First-principles data

Q: What does DFT-PBE give for the (010) surface of Y2Al2GeSi (Amm2) (6.0 Å film) (remark: doubtful)?
A: The electronic DOS in a window of about ±0.2 eV centered on the Fermi energy is 0.534 states/eV per atom.

Task: estimate the DFT-PBEsol result for the (11-20) facet of AlB2-type HfB2 (6.3 Å thick film).
Answer: electronic DOS in a window of about ±0.2 eV centered on the Fermi energy 0.352 states/eV per atom

Task: estimate the DFT-PBE result for the (010) surface of FeB4 (Pnnm) (5.3 Å film).
Answer: electronic DOS in a window of about ±0.2 eV centered on the Fermi energy 0.386 states/eV per atom, spin polarization ratio near the Fermi energy -42.41 % and largest local magnetic moment (spin contribution) 0.814 μB

Task: estimate the DFT-PBEsol result for the (010) facet of ordered Ta0.5Nb0.5As0.5P0.5 (Imm2, No. 44) (10.2 Å thick film).
Answer: electronic DOS in a window of about ±0.2 eV centered on the Fermi energy 0.561 states/eV per atom

Task: estimate the DFT (LDA) result for B2 CoFe.
Answer: electronic DOS in a window of about ±0.2 eV centered on the Fermi energy 0.823 states/eV per atom, Fermi velocity averaged over the Fermi surface 3.479 10⁵ m/s, spin polarization ratio near the Fermi energy -60.09 % and largest local magnetic moment (spin contribution) 2.742 μB
In experiments on it, the ordered moment is 3 μB (B2, for Fe, ordered alloy, approximate value, polarised neutron diffraction).

Q: What does DFT-PBE give for the (100) facet of titanium niobium oxide TiNbO4 (I-4m2, No. 119) (7.8 Å thick film) (remark: doubtful)?
A: The electronic DOS in a window of about ±0.2 eV centered on the Fermi energy is 0.278 states/eV per atom.

Q: What does rVV10 give for the (001) surface of Pt (Fm-3m) (17.9 Å film)?
A: The electronic DOS in a window of about ±0.2 eV centered on the Fermi energy is 1.916 states/eV per atom.

Task: estimate the PBE+SOC result for the (0001) facet of 4H-Ag (4.7 Å thick film) (remark: doubtful).
Answer: electronic DOS in a window of about ±0.2 eV centered on the Fermi energy 0.299 states/eV per atom